Q: What does CAM-B3LYP give for C4S6 (P21/c)?
A: The calculated minimum direct band gap is 5.159 eV.

Q: What does r²SCAN+D3(BJ)-ATM+SOC give for monoclinic W2Ru4IrPt (C2) (ordered, space group C2)?
A: The density of states within about 0.4 eV of the Fermi energy is 0.520 states/eV per atom.

Q: What does r²SCAN+D3(BJ)-ATM give for Sc$_{6}$Mg$_{2}$O (Fm$\bar{3}$m) (-1.2% equibiaxial strain in (001))?
A: The density of states within about 0.2 eV of the Fermi energy is 0.932 states/eV per atom, the elastic strain energy is 2.032 meV/atom and the direction-averaged in-plane stress σ$_{ip}$ (positive for tension) is -1.372 GPa.

Q: What does rSCAN give for Sn$_{2}$Pd$_{5}$Ag$_{5}$ (Pmmm) (remark: doubtful: it includes the strain energy of another functional's geometry)?
A: The heat of formation is -0.19 eV per atom.